Calculated properties

| Compound | Space group | Case | Functional | Remark | Result |
|---|---|---|---|---|---|
| wurtzite Zn0.67Mg0.33O:Sc with 12.5% cation-site substitution and 6.25% of cation sites vacant for charge compensation | - | stress-free, one quasi-random Zn23Mg16Sc6O48 cell, single domain | r2SCAN meta-GGA | the same calculation in r2SCAN+rVV10 missed its lab check; functionals disagree widely | film piezoelectric modulus d33,f under substrate clamping, along c 22.00 pm/V |
| decomposition step of surface-bound cyclic CCHCH(O)CHCH to cyclic CCHCHCHCH plus adsorbed O on Pt(111) | - | - | harmonic transition-state theory on rev-vdW-DF2 | this method missed its lab check on barriers | log10 k_fwd (s⁻¹) at 200 °C 3.7; log10 k_fwd (s⁻¹) at 300 °C 5.5; log10 k_fwd (s⁻¹) at 400 °C 6.7; log10 of the reverse rate coefficient in s⁻¹ per surface site at 300 °C, for unit coverages of the reacting species 4.0 |
| Nb4N3 | I4/mmm | Pd migration by the interstitial mechanism | r2SCAN meta-GGA | - | Bader charge on Pd at the saddle point -1.17 e; magnetic moment of Pd at the transition state 0 μB; saddle-point relaxation volume 22.4 Å3; nearest palladium-niobium distance at the transition state 2.38 Å; nearest palladium-nitrogen distance at the transition state 3.03 Å |
| otherwise H-covered Si(110) | - | reaction AsH2C(CH3)3(g) → AsHC(CH3)3* + H* (dissociative adsorption) at two top atoms that face each other across a trough (bare Si and bare Si), 1.25 nm² cell | RPBE//r²SCAN+rVV10 | not checked against measurements; that state lies past the path's highest saddle | adsorption energy of the reactant before it reacts (negative values mean binding) -0.31 eV |
| w-ZnS:Mg with Mg at 41.7% of cation sites | - | stress-free, one quasi-random Zn28Mg20S48 cell | r2SCAN meta-GGA | not checked against measurements | open-circuit LA velocity along c, vL^D 6.19 km s⁻¹ |
| α-cristobalite SiO2(101) surface with 4.9 single silanol groups per nm² | - | band of the Si-O stretch of O bonded to Hf and Si (mixed with the Hf-O stretch of O bonded to Hf and Si; one mode per cell) at the reacting site after the step O-Hf(C5H5)2Cl* + H2O → O-Hf(C5H5)2(OH)* + HCl (earlier: HfCp2Cl2 binds at O-H and loses Cl as HCl), 1.6 nm² cell | r²SCAN+rVV10 | not checked against measurements; the product may have lower forms | absolute IR intensity A per cell (E-field perpendicular to the surface) 340 km/mol |
| reaction Si2H6* → 2 SiH3* on Ru(10-15) precovered with 2.4 Me-amd per nm² | - | 1.69 nm² cell, Me-amd: N,N'-dimethylacetamidinate | harmonic transition-state theory on rev-vdW-DF2 | this method missed its lab check on clean surfaces' barriers; an adsorbate has partly split; an adsorbed state may be short-lived; it may split as it lands; the barrier may be far too high, as the path may not begin at the reactant's lowest pose; only an estimate, as no saddle converged | log10 k_fwd (s⁻¹) at 200 °C 6.6; log10 k_fwd (s⁻¹) at 300 °C 7.7; log10 k_fwd (s⁻¹) at 400 °C 8.4 |
| Ga2O3 with an amorphous structure | - | Ga atom (with a share of the trapped electrons; neighbours O at 1.92, 2.03, 2.10 and 2.14 Å; nearest metal Ga at 2.52 Å; 2.58 Å from the defect) at an O vacancy holding one H (charge -1; as H on metal; the missing O was bonded to 3 Ga; nearest metals Ga at 2.0 Å, Ga at 2.0 Å, Ga at 2.6 Å, Ga at 2.7 Å and Ga at 3.0 Å) | r²SCAN ΔSCF | not checked against measurements; a learned potential made the glass; metals trap two of the electrons; without the cell's charged background, about 0.2 eV higher per unit of positive charge | Ga 2p core-level shift (CLS) from the mean Ga binding energy in the pristine film -0.32 eV |
| amorphous In-Ga-Zn oxide (In:Ga:Zn = 4:1:1) | - | In atom (with a share of the trapped electrons; neighbours O at 2.19, 2.21, 2.24, 2.30 and 2.42 Å; nearest metal In at 2.86 Å; 2.58 Å from the defect) at an O vacancy holding one H (charge -1; as H on metal; the missing O was bonded to 3 In; nearest metals In at 1.4 Å, In at 2.2 Å, In at 2.6 Å, In at 3.6 Å and Ga at 3.8 Å) | HSE06 on r²SCAN geometries | such values missed their lab check, which had only other elements; a learned potential made the glass; metals trap two of the electrons, and in HSE06 such forms are almost never as stable as charge +1; includes a lasting rearrangement of the glass; the sign means little, as η is near 1 | C_Q (e²qQ/h) of ¹¹⁵In 240 MHz; EFG tensor asymmetry 0.89 |
| gaseous ScCl2(NEtMe) | - | name: dichloro(ethylmethylamido)scandium | G0W0@ωB97X-D3(BJ)//ωB97X-D3(BJ) | not checked against measurements | binding energy of occupied level 13, counted from the highest, with levels of like energy grouped 16.1 eV; binding energy of occupied level 14, counted from the highest, with levels of like energy grouped 16.5 eV; binding energy of occupied level 15, counted from the highest, with levels of like energy grouped 19.6 eV; binding energy of occupied level 16, counted from the highest, with levels of like energy grouped 22.1 eV; binding energy of occupied level 17, counted from the highest, with levels of like energy grouped 23.8 eV; binding energy of occupied level 18, counted from the highest, with levels of like energy grouped 24.2 eV |
| (110)-cut slab of B1-GaN (Fm-3m) with 9 cationic layers and vacuum on both sides | - | bare | r²SCAN+rVV10 | not checked against measurements; it may have no barrier to the lower form; only metastable | average surface M–N_4c bond length 2.04 Å; average q_Bader of surface N bound to 4 cations -1.45 e |
| cyclo[CH(SiI2)CHCHCHCH]* dissociating to (Cp)* + SiI2* on the molybdenum/silicon-terminated tetragonal MoSi2(110) surface | - | - | r²SCAN+rVV10//rev-vdW-DF2 | the same calculation in rev-vdW-DF2 missed its lab check | barrier height from the adsorbed reactant to the transition state 1.07 eV |